PBE+D3 predicts that trigonal Cd2Zn2S3Se in P3m1, trigonal (+1.2% uniaxial strain along [1-100]) has a hole mass (harmonic mean over directions) of 0.382 m_e. DFT-r2SCAN predicts that monoclinic HfTiMo2C4 in C2/m, monoclinic has a volume of 10.8 Å³/atom. DFT (LDA) gives rhombohedral Ti4NbN5 in R-3m, rhombohedral (+3% uniaxial strain along [0001]) a density of states within about 0.2 eV of the Fermi level of 0.407 states/eV per atom, an energy relative to the unstrained cell of 10.43 meV/atom and a uniaxial stress, positive in tension of 12.12 GPa. rev-vdW-DF2 gives orthorhombic PdS2 in Pbca, orthorhombic (-1% biaxial strain in the (001) plane) a longest distance from S to its first shell of neighbours of 2.340 Å and a strain normal to the (001) plane of 2.360 %. DFT-r2SCAN gives trigonal Ga2NAs in P3m1, trigonal (+1.2% biaxial strain in the (0001) plane) a lattice constant a of 3.644 Å, a lattice constant c of 11.83 Å, a density of 5.576 g/cm³, a mean distance to the nearest neighbour of 2.121 Å, a shortest distance from As to its first shell of neighbours of 2.335 Å and a longest distance from As to its first shell of neighbours of 2.468 Å. GLLB-SC predicts that tetragonal CdSnO2 in P4mm, tetragonal has a theoretical band gap of 1.51 eV. DFT-PBEsol gives hexagonal TaMn2B6 in P6/mmm, hexagonal (on the lattice of TaMo2B6) a mean distance to the nearest neighbour of 1.975 Å and a mean distance from the Mn site to its 12 nearest neighbours of 2.359 Å. DFT-PBEsol predicts that tetragonal CdHgTe2 in P-4m2, tetragonal (+2% biaxial strain in the (100) plane, other dimensions held) has an energy relative to the unstrained cell of 7.190 meV/atom and a mean in-plane stress, positive in tension of 1.709 GPa. PBE+D3(BJ) gives Mg2SnGeO6 in R3 (+2% biaxial strain in the (11-20) plane, other dimensions held) an electron effective mass of 0.30 m_e. DFT-PBE predicts that rhombohedral GaAl2B2N5 in R3m, rhombohedral (R3m order with 0% unlike pairs) (remark: doubtful: it includes the strain energy of another functional's geometry) has an energy relative to the R3m order with 25% unlike pairs of -8.579 meV/atom. DFT-PBEsol gives tetragonal CsPbBr2I in P4/mmm, tetragonal a lattice constant a of 5.881 Å, a lattice constant c of 6.283 Å, a density of 4.790 g/cm³, a mean distance to the nearest neighbour of 3.224 Å, a shortest distance from I to its first shell of neighbours of 3.141 Å and a longest distance from I to its first shell of neighbours of 3.141 Å. MACE-MPA-0 (machine-learned potential) gives Pb2TiSnO6 in Pmm2 (+2% biaxial strain in the (100) plane) an energy relative to the unstrained cell of 5.269 meV/atom and a mean in-plane stress, positive in tension of 2.855 GPa. DFT-r2SCAN gives monoclinic MoV3O8 in C2/m, monoclinic (-0.75% biaxial strain in the (001) plane) a volume of 10.1 Å³/atom. SCAN gives tetragonal WTiO4 in I-4m2, tetragonal (+2% biaxial strain in the (001) plane) a theoretical band gap of 0.00 eV. PBE0@PBE gives a two-dimensional (2D) nanosheet of InTe a theoretical smallest direct gap of 3.137 eV. DFT-PBE predicts that orthorhombic Ta5TiC6 in Cmmm, orthorhombic has a density of 12.83 g/cm³, a mean distance to the nearest neighbour of 2.208 Å, a lattice constant a of 4.458 Å, a lattice constant b of 13.34 Å, a lattice constant c of 4.459 Å and a mean distance from the Ti site to its 6 nearest neighbours of 2.222 Å. DFT-r2SCAN gives rhombohedral CsKH6SnO6 in R3, rhombohedral (+2% biaxial strain in the (0001) plane) a lattice constant a of 7.076 Å, a lattice constant c of 12.20 Å, a density of 3.700 g/cm³, a mean distance to the nearest neighbour of 1.300 Å, a shortest distance from O to its first shell of neighbours of 0.978 Å and a longest distance from O to its first shell of neighbours of 0.981 Å. PET-OMat-S (machine-learned potential) predicts that Sc3YN in Pm-3m has a formation energy of -0.54 eV/atom. PET-OMat-S (machine-learned potential) predicts that tetragonal Ca2PbMnO6 in I4/m, tetragonal (remark: without LO-TO splitting) has a highest zone-center phonon of 651 cm-1. DFT-r2SCAN gives tetragonal NbMoO5 in I4mm, tetragonal a density of states within about 0.2 eV of the Fermi level of 0.287 states/eV per atom. HSE06@PBE predicts that Ge2STe in Cm has a theoretical smallest direct gap of 0.953 eV. DFT-PBE predicts that rutile-type BeF2 has a lowest optical phonon at the zone centre (negative if imaginary) of -253.0 cm⁻¹, a mean electronic relative permittivity of 2.274, a long-wavelength refractive index (mean over directions) of 1.508 and a birefringence (extraordinary less ordinary index) of 0.013. Experiment gives BeF2 (amorphous) a refractive index of 1.275 (at 589 nm). DFT (LDA) predicts that monoclinic CdZn3O4 in Cm, monoclinic (remark: doubtful: the gap is so narrow that the bands may be inverted) has a hole mass (harmonic mean over directions) of 0.178 m_e. DFT-PBEsol gives monoclinic Au2CuSn3 in C2/m, monoclinic (+2% uniaxial strain along [010]) a density of states within about 0.4 eV of the Fermi level of 0.354 states/eV per atom and a uniaxial stress, positive in tension of 0.985 GPa. DFT-PBE gives La4InSnSi4 in P4/m (at 6 GPa) a volume of 23.4 Å³/atom. DFT-PBE gives cubic V3Ge in Pm-3m, cubic (on the lattice of Nb3Ge) (remark: doubtful) a mean Fermi velocity of 1.611 10⁵ m/s. DFT-PBE predicts that beta-Ge3N4 in P63/m, hexagonal (+1% biaxial strain in the (0001) plane) has a mean in-plane stress, positive in tension of 3.791 GPa. MACE-MPA-0+D3(BJ) (machine-learned potential) predicts that trigonal In4TeSeS2 in P3m1, trigonal (+3% biaxial strain in the (0001) plane) has an energy relative to the unstrained cell of 11.92 meV/atom and a mean in-plane stress, positive in tension of 2.008 GPa. DFT-PBEsol gives hexagonal LiMgPt4 in P-6, hexagonal a lattice constant a of 4.740 Å, a lattice constant c of 4.527 Å, a density of 15.30 g/cm³, a mean distance to the nearest neighbour of 2.723 Å, a shortest distance from Mg to its first shell of neighbours of 2.737 Å and a longest distance from Mg to its first shell of neighbours of 2.768 Å. SevenNet-l3i5 (machine-learned potential) gives Al2PAs in R3m a lowest optical phonon at the zone centre (negative if imaginary) of 90.14 cm⁻¹. GW (G₀W₀@PBE) gives Janus SnSSe (+3.6% uniaxial strain along [11-20]) a theoretical smallest direct gap of 1.391 eV. PBE+D3(BJ) predicts that Sb4SeS in P-3m1 has a volume of 26.5 Å³/atom.